DFT results

Au incorporated on the Zr sublattice in rhombohedral Pb2ZrTiO6 (PZT 50/50) (#160) was studied in r2SCAN with HSE06 band edges, where its ZPL (e⁻ capture at q = +1) equals 2.49 eV, its reorganization energy for electron capture by the q = +1 defect equals 1.20 eV, its mean phonon energy of the q → q − 1 electron-capture transition with q = +1 equals 63 meV, its classical electron capture barrier for charge state +1 equals 0.35 eV and its PL FWHM (300 K, electron capture, initial charge +1) equals 0.71 eV.

Within HSE, Re incorporated on the Zn sublattice in inverse spinel zinc orthostannate (#91) (at the 4a Wyckoff position with 6 O nearest neighbours, average distance 2.13 Å) is found to have a ZPL (e⁻ capture at q = +3) of 2.20 eV, a reorganization energy for electron capture by the q = +3 defect of 1.09 eV, a mean phonon energy of the q → q − 1 electron-capture transition with q = +3 of 76 meV, a lower limit of the Huang-Rhys parameter for electron capture at q = +3 of 14.4, a classical electron capture barrier for charge state +3 of 0.29 eV and an emission maximum assuming radiative electron capture by a center of charge +3 of 1.12 eV.

W incorporated on the Be sublattice in wurtzite beryllium oxide (#186) was studied in HSE, where its ZPL (e⁻ capture at q = +2) equals 5.09 eV, its reorganization energy for electron capture by the q = +2 defect equals 1.11 eV, its mean phonon energy of the q → q − 1 electron-capture transition with q = +2 equals 107 meV, its lower limit of the Huang-Rhys parameter for electron capture at q = +2 equals 10.4, its classical electron capture barrier for charge state +2 equals 3.56 eV and its emission maximum assuming radiative electron capture by a center of charge +2 equals 3.98 eV.

Within r2SCAN+rVV10 with HSE06 band edges, Si on S's site in stibnite Sb2S3 (Pnma) (on the 4c site with 3 Sb neighbours at a mean 2.75 Å) is found to have a ZPL for capture of a valence-band hole (initial charge state -2) of 0.93 eV, a reorganisation energy λ for hole capture by a centre of charge -2 of 0.37 eV, a mean phonon energy of the q → q + 1 hole-capture transition with q = -2 of 18 meV, a lower limit on the Huang–Rhys factor for hole capture by a center of charge -2 of 20.2, a classical NMP hole-capture barrier (initial charge state -2) of 0.22 eV and an emission FWHM at 300 K for hole capture in charge state -2 of 0.33 eV.

Within DD-RSH-CAM, interstitial Ta in GaAlSb2 (P-4m2) (an ordered alloy) (remark: a lower state may be missing; this method missed its lab check on levels) is found to have a ZPL (e⁻ capture at q = +2) of 0.66 eV, a reorganization energy for electron capture by the q = +2 defect of 0.10 eV, a mean phonon energy of the q → q − 1 electron-capture transition with q = +2 of 21 meV, a lower limit of the Huang-Rhys parameter for electron capture at q = +2 of 4.7, a classical electron capture barrier for charge state +2 of 0.77 eV and an emission maximum assuming radiative electron capture by a center of charge +2 of 0.56 eV.

Ce incorporated on the Ba sublattice in tetragonal barium titanate (#99) was studied in HSE (remark: the perfect host is probably unstable at 0 K; not checked against measurements), where its ZPL (e⁻ capture at q = +2) equals 1.78 eV, its reorganization energy for electron capture by the q = +2 defect equals 1.38 eV, its mean phonon energy of the q → q − 1 electron-capture transition with q = +2 equals 63 meV, its lower limit of the Huang-Rhys parameter for electron capture at q = +2 equals 21.9 and its classical electron capture barrier for charge state +2 equals 0.03 eV.

Interstitial Al in sphalerite (zinc sulfide) was studied in r2SCAN with HSE06 band edges (remark: a lower state may be missing; the guest may have taken a host atom's site), where its ZPL for capture of a valence-band hole (initial charge state +1) equals 1.74 eV, its reorganisation energy λ for hole capture by a centre of charge +1 equals 0.61 eV, its mean phonon energy of the q → q + 1 hole-capture transition with q = +1 equals 40 meV, its lower limit on the Huang–Rhys factor for hole capture by a center of charge +1 equals 15.1, its classical NMP hole-capture barrier (initial charge state +1) equals 0.52 eV and its emission FWHM at 300 K for hole capture in charge state +1 equals 0.46 eV.

Cd on Al's site in ScAl7N8 (Cm) (an ordered alloy, on the 2a site with 4 N neighbours at a mean 1.91 Å) was studied in DD-RSH-CAM (remark: this method missed its lab check on levels), where its ZPL (e⁻ capture at q = 0) equals 4.59 eV, its reorganization energy for electron capture by the q = 0 defect equals 0.57 eV, its mean phonon energy of the q → q − 1 electron-capture transition with q = 0 equals 75 meV, its lower limit of the Huang-Rhys parameter for electron capture at q = 0 equals 7.7, its classical electron capture barrier for charge state 0 equals 7.01 eV and its emission maximum assuming radiative electron capture by a center of charge 0 equals 4.02 eV.

Within DD-RSH-CAM, interstitial Ta in monoclinic Al7BN8 (#8) (chemically ordered alloy) (remark: a lower state may be missing; the guest may have taken a host atom's site; this method missed its lab check on levels) is found to have a ZPL for capture of a valence-band hole (initial charge state +2) of 3.09 eV, a reorganisation energy λ for hole capture by a centre of charge +2 of 0.73 eV, a mean phonon energy of the q → q + 1 hole-capture transition with q = +2 of 90 meV, a lower limit on the Huang–Rhys factor for hole capture by a center of charge +2 of 8.1, a classical NMP hole-capture barrier (initial charge state +2) of 1.93 eV and a luminescence band maximum for radiative capture of a hole by the defect with charge +2 of 2.36 eV.

Au incorporated on the B sublattice in c-boron nitride was studied in r2SCAN with HSE06 band edges, where its ZPL for capture of a valence-band hole (initial charge state -1) equals 2.96 eV, its reorganisation energy λ for hole capture by a centre of charge -1 equals 0.40 eV, its mean phonon energy of the q → q + 1 hole-capture transition with q = -1 equals 118 meV, its lower limit on the Huang–Rhys factor for hole capture by a center of charge -1 equals 3.3, its classical NMP hole-capture barrier (initial charge state -1) equals 4.17 eV and its emission FWHM at 300 K for hole capture in charge state -1 equals 0.51 eV.

Pb incorporated on the Al sublattice in monoclinic GaAl7N8 (#8) (ordered alloy, Wyckoff position 2a, coordinated by 4 N at an average distance of 1.90 Å) was studied in DD-RSH-CAM (remark: a charge may not be stable; this method missed its lab check on levels), where its ZPL for capture of a valence-band hole (initial charge state 0) equals 4.01 eV, its reorganisation energy λ for hole capture by a centre of charge 0 equals 0.90 eV, its mean phonon energy of the q → q + 1 hole-capture transition with q = 0 equals 75 meV, its lower limit on the Huang–Rhys factor for hole capture by a center of charge 0 equals 12.0, its classical NMP hole-capture barrier (initial charge state 0) equals 2.71 eV and its luminescence band maximum for radiative capture of a hole by the defect with charge 0 equals 3.11 eV.

Pd incorporated on the Ge sublattice in alpha-germanium selenide (#62) was studied in r2SCAN+rVV10 with HSE06 band edges (remark: a charge may not be stable), where its ZPL for capture of a valence-band hole (initial charge state -2) equals 0.72 eV.

Within DD-RSH-CAM, Zr on Zn's site in MgZn7Se8 (F-43m) (an ordered alloy, on the 4b site with 4 Se neighbours at a mean 2.47 Å) is found to have a ZPL for capture of a valence-band hole (initial charge state +1) of 1.63 eV, a reorganisation energy λ for hole capture by a centre of charge +1 of 0.35 eV, a mean phonon energy of the q → q + 1 hole-capture transition with q = +1 of 26 meV, a lower limit on the Huang–Rhys factor for hole capture by a center of charge +1 of 13.5, a classical NMP hole-capture barrier (initial charge state +1) of 1.18 eV and a luminescence band maximum for radiative capture of a hole by the defect with charge +1 of 1.28 eV.

Interstitial Mo in B1 lead sulfide was studied in r2SCAN+rVV10 with HSE06 band edges (remark: a lower state may be missing; a charge may not be stable; this method missed its lab check on levels), where its ZPL for capture of a valence-band hole (initial charge state +3) equals 0.46 eV, its reorganisation energy λ for hole capture by a centre of charge +3 equals 0.34 eV, its mean phonon energy of the q → q + 1 hole-capture transition with q = +3 equals 24 meV, its lower limit on the Huang–Rhys factor for hole capture by a center of charge +3 equals 14.4 and its classical NMP hole-capture barrier (initial charge state +3) equals 0.01 eV.

Interstitial W in cubic Ga3AlP4 (#215) (chemically ordered alloy) was studied in HSE (remark: a lower state may be missing; this method missed its lab check on levels), where its ZPL for capture of a valence-band hole (initial charge state 0) equals 1.16 eV, its reorganisation energy λ for hole capture by a centre of charge 0 equals 0.14 eV, its mean phonon energy of the q → q + 1 hole-capture transition with q = 0 equals 35 meV, its lower limit on the Huang–Rhys factor for hole capture by a center of charge 0 equals 4.1, its classical NMP hole-capture barrier (initial charge state 0) equals 1.81 eV and its luminescence band maximum for radiative capture of a hole by the defect with charge 0 equals 1.02 eV.

Mo on Zr's site in monoclinic ZrO2 (P21/c) was studied in HSE, where its ZPL for capture of a valence-band hole (initial charge state 0) equals 2.69 eV, its reorganisation energy λ for hole capture by a centre of charge 0 equals 1.02 eV, its mean phonon energy of the q → q + 1 hole-capture transition with q = 0 equals 73 meV, its lower limit on the Huang–Rhys factor for hole capture by a center of charge 0 equals 14.0, its classical NMP hole-capture barrier (initial charge state 0) equals 0.68 eV and its luminescence band maximum for radiative capture of a hole by the defect with charge 0 equals 1.66 eV.

Interstitial C in rhombohedral LaAlO3 (R-3c) was studied in r2SCAN with HSE06 band edges (remark: a lower state may be missing; a charge may not be stable), where its ZPL (e⁻ capture at q = +3) equals 2.87 eV, its reorganization energy for electron capture by the q = +3 defect equals 1.80 eV, its mean phonon energy of the q → q − 1 electron-capture transition with q = +3 equals 70 meV, its classical electron capture barrier for charge state +3 equals 0.16 eV and its PL FWHM (300 K, electron capture, initial charge +3) equals 0.89 eV.

La incorporated on the C sublattice in orthorhombic Si2CN4 (silicon carbodiimide nitride) (#41) was studied in r2SCAN with HSE06 band edges + a polaron self-interaction correction (remark: this method missed its lab check on levels), where its ZPL (e⁻ capture at q = 0) equals 3.08 eV, its reorganization energy for electron capture by the q = 0 defect equals 1.02 eV, its mean phonon energy of the q → q − 1 electron-capture transition with q = 0 equals 91 meV, its lower limit of the Huang-Rhys parameter for electron capture at q = 0 equals 11.2, its classical electron capture barrier for charge state 0 equals 1.03 eV and its PL FWHM (300 K, electron capture, initial charge 0) equals 0.74 eV.

Within DD-RSH-CAM, Rh incorporated on the Nb sublattice in ferroelectric lithium niobate (#161) is found to have a ZPL (e⁻ capture at q = -1) of 3.43 eV, a reorganization energy for electron capture by the q = -1 defect of 1.09 eV, a mean phonon energy of the q → q − 1 electron-capture transition with q = -1 of 90 meV, a lower limit of the Huang-Rhys parameter for electron capture at q = -1 of 12.1, a classical electron capture barrier for charge state -1 of 1.24 eV and an emission maximum assuming radiative electron capture by a center of charge -1 of 2.33 eV.

Within DD-RSH-CAM, C incorporated on the Al sublattice in cubic InAl3P4 (#215) (chemically ordered alloy) (remark: this method missed its lab check on levels) is found to have a ZPL for capture of a valence-band hole (initial charge state 0) of 1.66 eV, a reorganisation energy λ for hole capture by a centre of charge 0 of 0.94 eV, a mean phonon energy of the q → q + 1 hole-capture transition with q = 0 of 19 meV, a lower limit on the Huang–Rhys factor for hole capture by a center of charge 0 of 50.6, a classical NMP hole-capture barrier (initial charge state 0) of 0.14 eV and a luminescence band maximum for radiative capture of a hole by the defect with charge 0 of 0.72 eV.

Within HSE, Ce incorporated on the Li sublattice in ferroelectric lithium tantalate (remark: a less sure level; not checked against measurements) is found to have a ZPL for capture of a valence-band hole (initial charge state +2) of 2.87 eV, a reorganisation energy λ for hole capture by a centre of charge +2 of 1.02 eV, a mean phonon energy of the q → q + 1 hole-capture transition with q = +2 of 69 meV, a lower limit on the Huang–Rhys factor for hole capture by a center of charge +2 of 14.8, a classical NMP hole-capture barrier (initial charge state +2) of 0.84 eV and a luminescence band maximum for radiative capture of a hole by the defect with charge +2 of 1.85 eV.

Ru incorporated on the Al sublattice in tetragonal Al2SbAs (#115) (chemically ordered alloy) was studied in r2SCAN+rVV10 with HSE06 band edges, where its ZPL (e⁻ capture at q = +1) equals 0.78 eV, its reorganization energy for electron capture by the q = +1 defect equals 0.16 eV, its mean phonon energy of the q → q − 1 electron-capture transition with q = +1 equals 27 meV, its lower limit of the Huang-Rhys parameter for electron capture at q = +1 equals 6.0, its classical electron capture barrier for charge state +1 equals 0.58 eV and its PL FWHM (300 K, electron capture, initial charge +1) equals 0.23 eV.